DFT results

Formula	Symmetry	System	Method	Remark	Result	experimental value
lanthanum gallium silicide (LaGa₂Si₂)	P3̄m1	(112̄0) face, 12.8 Å film	PBEsol	-	density of states within about 0.2 eV of the Fermi level 0.496 states/eV per atom	-
europium platinum germanide (EuPtGe)	P2₁3	(001) face, 12.9 Å film	HSE06	-	work function 3.67 eV	-
tantalum niobium carbide (Ta₅Nb₂C₇)	R3̄m	-	PBEsol	-	bulk modulus 337 GPa	-
CdAl₄As₄Se	R3m	Te substitutional on As (Te_As) (site 1 of 4), 1 in 16	r2SCAN+D3(BJ)-ATM	-	substitution energy 1.23 eV	-
HfGeO₄	I4₁/amd	-	SevenNet-l3i5 (machine-learned potential)	-	shear modulus (Hill average) 87.78 GPa; Young's modulus (Hill average) 230.2 GPa; elastic constant C11 360.3 GPa; elastic constant C12 77.91 GPa; elastic constant C13 134.7 GPa; elastic constant C33 433.7 GPa	-
InSb₃STe₅	Cm	two-dimensional (2D) nanosheet, 2 layers	rVV10	-	cleavage energy 0.44 J/m2	-
ZnO	Pbca	(001) surface, 8.4 Å film	vdW-DF2	-	electron affinity 5.18 eV	ZnO (wurtzite, P63mc): electron affinity = 4.35 eV
In₄GaP₃As₂ (100)	Imm2	4.1 Å film	r2SCAN	-	electron affinity 3.58 eV	-
palladium zirconium arsenide (PdZrAs₂)	P4/nmm	-	PET-OMAD-S (machine-learned potential)	without LO-TO splitting	highest zone-center phonon 231 cm-1	-
Cs2Li3I5	C2/m	(010) surface, 9.3 Å film	PBEsol	-	surface energy 0.13 J/m2	-
Zn₂Si₂As₃Sb	C2	Se substitutional on Sb (Se_Sb), 1 in 4	PBEsol	-	substitution energy -0.10 eV	-
niobium chromium silicide (Nb₂Cr₃Si)	R3̄m	neutral vacancy on the Cr sublattice (V_Cr), 24-atom cell	r2SCAN	-	mean outward shift of the defect site's first shell of neighbours -0.064 Å; largest shift of a host atom 0.075 Å	-
MgCd3TeSe3	R3m	-	r2SCAN	-	transverse speed of sound in a polycrystal 1.731 km/s; elastic Debye temperature 187.1 K	-
Ba₂MnAs₂O₈	P1̄	-	DD-r2SCANH	-	calculated widest gap near the Fermi level 5.266 eV; calculated gap between filled and empty levels 5.266 eV; largest spin moment on one atom 4.406 μB	-
NbWAl₆ intermetallic	C2/m	-	r2SCAN	-	lattice constant a 9.214 Å; lattice constant b 3.852 Å; lattice constant c 7.550 Å	-
zirconium aluminum nitride (Zr₄AlN₂)	Cmcm	neutral interstitial O atom (Oᵢ), 28-atom cell	r2SCAN+D3(BJ)-ATM	-	density of states within about 0.4 eV of the Fermi level 0.362 states/eV per atom	-